DFT results

regular Si-Si bond with added F near the SiO$_2$/Si(001) interface (model 2), 1.9 Å into the Si from interface 1; TASK (remark: one site in one model; shallow levels aren't counted; the passivant doesn't stay bonded at the defect; the defect moves or rebonds away from this site; its rebonding leaves an atom further out short of a bond); stable defect charge at E$_F$ − E$_V$ = 0, with E$_V$ that of Si 1 e; stable defect charge at the n-type limit of the Si gap (E$_F$ = E$_{CBM}$) -1 e
O vacancy complexed with added chlorine near the interface of a Si$_4$O$_5$N$_2$ film with its Si(001) substrate, 0.3 Å into the amorphous Si4O5N2 from interface 1; r2SCAN (remark: one site in one model; shallow levels aren't counted; the passivant doesn't stay bonded at the defect; its depth differs with its charge); stable defect charge at E$_F$ − E$_V$ = 0, with E$_V$ that of Si 1 e; stable defect charge at the n-type limit of the Si gap (E$_F$ = E$_{CBM}$) -1 e